First-principles data

With r²SCAN, we obtain for an excess argon atom in a-MoN (in one cell, at the most stable site, with nearby atoms Mo 2.82, Mo 2.86, N 2.92, N 2.96, N 3.10, N 3.21, N 3.23, Mo 3.31, Mo 3.35, Mo 3.39, Mo 3.43 Å away, without zero-point energy) (remark: not checked against measurements; the glass itself settled at a site, which makes this unsure; a most stable site has a host atom moved to another place, and a lower one may have been missed; a learned potential made the glass) a solution energy at the most stable site per atom, relative to Ar gas of 2.76 eV.

With PBEsol on rescaled r²SCAN geometries, we obtain for an excess chlorine atom in a-Ti$_{42}$Si$_{8}$N$_{50}$ (in one cell, at the most stable site, with nearby atoms Ti 2.45, Ti 2.50, Ti 2.56, Ti 2.60, N 2.78, Si 2.81 Å away, without zero-point energy) (remark: not checked against measurements; a most stable site has a host atom moved to another place, and a lower one may have been missed; a learned potential made the glass) a dissolution energy per atom from gaseous Cl$_{2}$ at the most stable site of -1.94 eV.

Calculations on an excess boron atom in a-Ru$_{50}$Ta$_{50}$ (in one cell, at the most stable site, with nearby atoms Ru 2.09, Ru 2.12, Ru 2.13, Ta 2.36, Ru 2.44, Ta 2.47, Ta 2.54, Ta 2.81 Å away, without zero-point energy) with r²SCAN (remark: not checked against measurements; a learned potential made the glass) yield a solution energy per solute atom at the energetically preferred site, with respect to α-rhombohedral boron of -1.21 eV.

Calculations on an extra Cl atom in amorphous Ti42C17N41 (in one cell, at the most stable site, with nearby atoms Ti 2.58, Ti 2.86, Ti 2.87, N 2.95, Ti 3.05, Ti 3.17 Å away, without zero-point energy) with PBEsol on rescaled r²SCAN geometries (remark: not checked against measurements; a site's energy may be too low, if the glass itself settled; a most stable site has a host atom moved to another place, and a lower one may have been missed; a learned potential made the glass) yield a dissolution energy per atom from gaseous Cl$_{2}$ at the most stable site of -1.55 eV.

With RPBE on rescaled r²SCAN geometries, we obtain for an excess fluorine atom in a-Hf$_{41}$Si$_{11}$N$_{48}$ (one supercell, lowest-energy site, Hf at 2.08 and 2.17 Å and N at 2.58 Å, without ZPE) (remark: not checked against measurements; a learned potential made the glass) a dissolution energy per atom from gaseous F$_{2}$ at the most stable site of -4.26 eV.

Calculations on an extra He atom in amorphous Ta4N5 (in one cell, at the most stable site, with nearby atoms N 2.29, N 2.32, N 2.42, N 2.46, N 2.48, N 2.49, Ta 2.63, Ta 2.67, Ta 2.79, Ta 2.81, Ta 3.10, Ta 3.23, Ta 3.23 Å away, without zero-point energy) with PBEsol on rescaled r²SCAN geometries (remark: not checked against measurements; a cell of the glass isn't fully settled; a learned potential made the glass) yield a solution energy at the most stable site per atom, relative to He gas of 0.82 eV.

With r²SCAN, we obtain for an excess bromine atom in a-Ta$_{2}$N (averaged over cells, excluding ZPE) (remark: not checked against measurements; a cell of the glass isn't fully settled; a most stable site has a host atom moved to another place, and a lower one may have been missed; a site's energy may be too low, if the glass itself settled; a learned potential made the glass) a dissolution energy per atom from gaseous Br$_{2}$ at the most stable site of 0.15 eV.

With r²SCAN on rescaled PBEsol geometries, we obtain for an excess oxygen atom in a-VN (begun with parallel moments, in one cell, at the most stable site, with nearby atoms V 1.92, V 1.95, V 2.00, V 2.08 Å away, without zero-point energy) (remark: not checked against measurements; this functional tends to overestimate metals' moments; the glass itself settled at a site, which makes this unsure; a learned potential made the glass) a solution energy per atom at the most stable site relative to triplet O$_{2}$ gas of -3.20 eV.